Calculated properties

According to r²SCAN, Sc2ON in I41/amd, no. 141 has a magnetic moment of 0.00 μ_B/atom.
According to r²SCAN, a (1 0 2)-oriented surface of NbO2 (niobium dioxide) in I41/amd, no. 141 has a vacuum work function of 3.14 eV.
According to r²SCAN, the SrNb2O3(0 0 1) surface in I4/mmm, no. 139 has a vacuum work function of 1.72 eV.
According to r²SCAN, the PbCu16Cd8Si7Te8S24(1 1 1) surface in Cm, no. 8 (remark: may be polar) has a γ_surf of 0.46 J m⁻².
According to r²SCAN, YAgPoO in P4/nmm, no. 129 has a magnetic moment of 0.00 μ_B/atom.
According to r²SCAN, the Th9In2As8(10-119) surface in R-3m, no. 166 (remark: on (1 0 −1 19), next to In and Th) has a final-state energy for H2 dissociation onto adjacent sites (r2SCAN) of -0.53 eV.
At the r²SCAN level, the Na4Zn3Se5(0 1 1) surface in Pnma, no. 62 shows a γ_surf of 0.42 J m⁻².
According to r2SCAN+rVV10, Cs3Ga2SiAsTe5 in P-1, no. 2 has an E_form of -0.75 eV atom⁻¹.